HSE06 predicts that monoclinic cesium potassium silver arsenide (Cs3KAg2As2) (Pm) has a speed of sound (shear waves, polycrystal) of 1.197 km/s and a Debye temperature derived from elastic moduli of 120.8 K.
r2SCAN gives rhombohedral TiNi4 intermetallic (R-3m) a speed of sound (shear waves, polycrystal) of 2.745 km/s and a Debye temperature derived from elastic moduli of 406.7 K.
r2SCAN predicts that rhombohedral silver manganese vanadium telluride (Ag3Mn3VTe8) (R-3m) has a speed of sound (shear waves, polycrystal) of 1.591 km/s and a Debye temperature derived from elastic moduli of 180.4 K.
PET-OMAD-S (machine-learned potential) gives Cu2CdSnTe4 (Aem2) a speed of sound (shear waves, polycrystal) of 1.491 km/s and a Debye temperature derived from elastic moduli of 161.6 K.
HSE06 predicts that monoclinic calcium cadmium sulfide (CaCd2S3) (C2/m) (on the lattice of CaMg2S3) has a speed of sound (shear waves, polycrystal) of 2.921 km/s and a Debye temperature derived from elastic moduli of 362.7 K.
PET-OMAD-S (machine-learned potential) gives orthorhombic copper cadmium scandium telluride (CuCd2ScTe4) (Ama2) a speed of sound (shear waves, polycrystal) of 1.474 km/s and a Debye temperature derived from elastic moduli of 156.4 K.
r2SCAN predicts that orthorhombic Au (Cmcm) has a speed of sound (shear waves, polycrystal) of 1.089 km/s and a Debye temperature derived from elastic moduli of 141.6 K. When Au (Fm-3m) is measured, the Debye temperature is 165 K (low-temperature value). When Au (phase not stated) is measured, the transverse speed of sound is 1200 m/s (from measured elastic properties).
MACE-MPA-0 (machine-learned potential) predicts that BaSr2S3 (C2/c) has a speed of sound (shear waves, polycrystal) of 2.784 km/s and a Debye temperature derived from elastic moduli of 295.8 K.